Formula, Case, Theory, Remark, Quadrupole coupling eQVzz/h of ¹³⁷Ba [MHz], Net spin on the atom (in its Voronoi cell) [electrons]
monoclinic HfO₂, "nearest-neighbor Ba(Hf)–Ti(Hf) pair, charge -1, spin 1/2, about C1 symmetry, nucleus: Ba with 8 O at 2.37 to 3.14 Å, part of the defect, 4.39 Å from the atom with the most spin", PBEsol on HSE06 geometries, this charge is never the stable one, -116, 0.015